[r²SCAN+rVV10] (0001) surface of β-Si3N4 covered with 6.0 F/nm² and 6.0 NH/nm², ligand transfer F* + Si(CH3)4 → CH3* + SiF(CH3)3, which hands CH3 to a top Si atom (originally bonded to 3 N and 1 F), 1.50 nm² surface cell (remark: not checked against measurements): adsorption energy before reaction (negative if bound) = -0.37 eV, reaction energy (from the separated reactants to the separated products) = 0.09 eV, reaction energy (from the separated reactants to the adsorbed products, before desorption) = -0.50 eV, desorption energy of the gaseous product = 0.59 eV
[HSE06-D3(BJ)//r²SCAN+rVV10 with a ωB97M-V cluster correction] Ge(001)-(2×1):Cl surface, apart from the reacting sites, reaction SiH3CH3(g) → SiH2CH3* + H* (dissociative adsorption) at the two atoms of one dimer (bare Ge and bare Ge), 2.56 nm² surface cell (remark: not checked against measurements): adsorption energy before reaction (negative if bound) = -1.00 eV, reaction energy (from the separated reactants to the product) = -1.88 eV
[RPBE//r²SCAN+rVV10] amorphous SiO2 surface bearing 4.1 OH per square nanometre, etch step (*O)SiF3 + HCl(g) → *OH + SiClF3(g) (HCl breaking the last Si-O back bond; once the site has reacted with 2 HF), initial bond lengths at one Si site: Si–F 1.56, 1.57, 1.57 Å, Si–O 1.60 Å, cell area 1.45 nm² (remark: not checked against measurements; one patch of a glass that a learned potential made; one site of one small amorphous model; the surface is metastable, as it has a lower form): adsorption energy before reaction (negative if bound) = -0.04 eV, reaction energy (from the separated reactants to the separated products) = 0.07 eV, reaction energy (from the separated reactants to the separated products, at the best site found) = -0.01 eV, reaction energy (from the separated reactants to the adsorbed products, before desorption) = 0.13 eV
[HSE06-D3(BJ)//r²SCAN+rVV10 with a CCSD(T) cluster correction] otherwise H-covered Si(110), reaction Al(CH3)3(g) → Al(CH3)2* + CH3* (dissociative adsorption) at two bonded surface atoms (bare Si and bare Si), 1.25 nm² cell (remark: not checked against measurements): adsorption energy before reaction (negative if bound) = -0.79 eV, reaction energy (from the separated reactants to the product) = -2.72 eV
[RPBE//r²SCAN+rVV10] clean Ge(001)-2×1 terminated by a monolayer of Si, reaction Ge2H6(g) → GeH3* + GeH3* (dissociative adsorption; the two halves go to facing atoms of two dimer rows) at whichever two nearby dimer atoms give the lowest path (bare Si and bare Si), 2.56 nm² surface cell (remark: not checked against measurements): adsorption energy before reaction (negative if bound) = 0.12 eV, reaction energy (from the separated reactants to the product, at the best site found) = -1.72 eV
[HSE06-D3(BJ)//r²SCAN+rVV10] Cl-terminated Si(001)-(2×1) with a subsurface C neighbour (one atom, just below the reaction site), reaction H(g) + Cl* → HCl(g) (abstraction by a radical) at a surface Si atom, 2.36 nm² surface cell (remark: not checked against measurements): adsorption energy before reaction (negative if bound) = -0.02 eV, reaction energy (from the separated reactants to the separated products) = -0.29 eV, reaction energy (from the separated reactants to the adsorbed products, before desorption) = -0.55 eV, desorption energy of the gaseous product = 0.26 eV